{"formula": "a-HfO2 (F coverage: 6.7 nm⁻²)", "case": "reaction MoO2Cl2 → MoO2Cl* + Cl* at a full inhibitor layer of butanethiol (bound by BuSH + F* → C4H9S* + HF; 4.2 per nm²), 1.19 nm² periodic slab, gas held at 10 Pa", "xc": "transition-state theory on optB88-vdW//r²SCAN+rVV10", "remark": "not checked against measurements; from a constrained structure, not a true saddle; one patch of a glass that a learned potential made; other bonds change too; the product can fall back, so it assumes a further step that takes 1 s; the slab has a lower form; with estimated vibrations", "log10(net TOF / s⁻¹) at 250 °C, without competing reactions": -12.7, "log10(net TOF / s⁻¹) at 400 °C, without competing reactions": -12.8, "log10(net TOF / s⁻¹) at 550 °C, without competing reactions": -12.9}